Simulation summary

With DFT-r2SCAN, we obtain for Sc4Ag2MgCu (C2/m) (2 + 2 superlattice) an average distance from Mg to its 14 nearest neighbors of 3.156 Å and an average distance from Cu to its 14 nearest neighbors of 3.123 Å.